| crystal | space group | system | method | remark | result |
|---|---|---|---|---|---|
| Si3Ge2Sn | P3m1 | (10-10) biaxial strain, ε = -1.2% | SevenNet-0 (machine-learned potential) | - | strain energy Es 2.226 meV per atom; average in-plane normal stress (+ tensile, − compressive) -1.272 GPa |
| RhCuAl4 | I422 | +1% uniaxial strain parallel to [001] | PBEsol | doubtful | strain energy Es 0.864 meV per atom |
| CdInAlO4 | R3m | -2% uniaxial strain parallel to [0001] | PET-OMAD-S (machine-learned potential) | - | strain energy Es 2.912 meV per atom; uniaxial tensile stress (negative in compression) -3.790 GPa |
| Sb2Se3 | Pnma | ε = +3% along [010], all other strain components zero | PBE+D3(BJ) | - | strain energy Es 5.519 meV per atom; uniaxial tensile stress (negative in compression) 2.222 GPa |
| HfSeO | - | 2D slab, both in-plane lattice constants changed by +2% | PBEsol | doubtful | strain energy Es 12.48 meV per atom |
| Ti3Pt3Ge2Si | P3m1 | (0001) biaxial strain, ε = +1% | PET-OMat-S (machine-learned potential) | - | strain energy Es 3.152 meV per atom; average in-plane normal stress (+ tensile, − compressive) 2.826 GPa |
| WMo | Pmmm | (100) biaxial strain, ε = -4.5% | EAM (force field) | - | strain energy Es 105.4 meV per atom; average in-plane normal stress (+ tensile, − compressive) -22.83 GPa |
| Pt3Ni3Al2 | Pmmm | (001) biaxial strain, ε = +1.6% | EAM (force field) | - | strain energy Es 3.054 meV per atom; average in-plane normal stress (+ tensile, − compressive) 2.210 GPa |